According to r2SCAN+rVV10, the band of the Si-H stretch of SiH bonded to three Si (one mode per cell) at the reacting site before the step Si-H* + B2H6 → Si-B2H5* + H2 on Si(100)-(2×1), with one H on each dimer atom (1.2 nm² cell) has a harmonic frequency of 2156 cm^-1, a Morse-corrected vibrational frequency of 2075 cm^-1 and a harmonic frequency ω of the deuterated analog (D for H) of 1551 cm^-1.
At the GGA-PBEsol level, the band of the bend of OH bonded to Ga and In (mixed with the antisymmetric deformation of SiH3 bonded to O; the higher in wavenumber of 2 such; 2 modes per cell) at the reacting site before the step O-H* + O-SiH3* → (O)2SiH2* + H2 (earlier: SiH3(NiPr2) binds at O-H and loses NiPr2 as HNiPr2) on a-InGaZnO4 with 6.9 surface OH sites per nm² (slab model with a cell area of 1.2 nm²) (remark: such values missed their lab check in r2SCAN+rVV10; one small patch, and a learned potential made the glass) shows an intensity-weighted harmonic frequency ΣI_iω_i/ΣI_i of 941 cm^-1.
According to GGA-PBEsol, the band of the twist of CH2 bonded to two C (the higher in wavenumber of 2 such; one mode per cell) at the reacting site after the step Ru(chd)(CO)3 → Ru(chd)(CO)2* + CO (chd = 1,3-cyclohexadiene) on β-Si3N4(0001) (NH2: 6.0 nm⁻², NH: 6.0 nm⁻²) (slab model with a cell area of 1.5 nm²) (remark: such values missed their lab check in r2SCAN+rVV10; the product may have lower forms) has a harmonic frequency of 1201 cm^-1.
According to rev-vdW-DF2, the band of the Si-O stretch of OH bonded to Al and Si (one mode per cell) at the reacting site after the step O-SiMe3* + Al2Me6 → O-Al2Me5* + SiMe4 (earlier: SiMe3(NMe2) binds at O-H and loses NMe2 as HNMe2) on (101) surface of α-cristobalite SiO2 with 4.9 Q³ silanols/nm² (slab model with a cell area of 1.6 nm²) (remark: such values missed their lab check in r2SCAN+rVV10; the product may have lower forms) has a harmonic frequency of 801 cm^-1.
At the rev-vdW-DF2 level, the band of the antisymmetric Hf-O stretch of OH bonded to two Hf (one mode per cell) at the reacting site after the step O-H* + O-MoO2Cl* → (O)2MoO2* + HCl (earlier: MoO2Cl2 binds at O-H and loses Cl as HCl) on hydroxylated monoclinic HfO2(001) (bridging OH density 7.6 nm⁻²) (slab model with a cell area of 1.1 nm²) (remark: such values missed their lab check in r2SCAN+rVV10; the product may have lower forms; less sure, as it couples to atoms that were held) shows a harmonic frequency of 593 cm^-1.
At the r²SCAN level, N on Ga's site in wurtzite GaN (P63mc) (charge +3, Cs symmetry, local vibrational mode: the 6th highest of 6, mostly of atoms other than the defect's N, in a phonon gap) (remark: its lab check passed, but had no case like this) shows a harmonic vibrational frequency of 405 cm^-1 and a ν̃_harm (¹⁴N → ¹⁵N at the defect's N) of 404 cm^-1.
According to r2SCAN+rVV10, the band of the O-H stretch of OH bonded to two Al (3 modes per cell) at the reacting site after the step O-H* + HfI4 → O-HfI3* + HI on hydroxylated α-Al2O3(0001) surface with 15.3 bridging OH groups per nm² (slab model with a cell area of 1.4 nm²) (remark: such values missed their lab check in r2SCAN+rVV10; the product may have lower forms) has an intensity-weighted harmonic frequency ΣI_iω_i/ΣI_i of 3781 cm^-1, a Morse-corrected vibrational frequency of 3588 cm^-1 and a harmonic frequency ω of the deuterated analog (D for H) of 2753 cm^-1.
At the r²SCAN level, Mg on Si's site next to P on C's site in 4H-SiC (P63mc) (4H polytype, charge -1, C3v symmetry, local vibrational mode: the 3rd highest of 5, mostly of atoms other than the defect's Mg, 2-fold degenerate, in a phonon gap) (remark: its lab check passed, but had no case like this) shows a harmonic vibrational frequency of 716 cm^-1, a harmonic frequency from the reduced set of displacements used to compare functionals of 718 cm^-1 and an ω_harm (²⁶Mg substituted for ²⁴Mg at the defect Mg) of 714 cm^-1.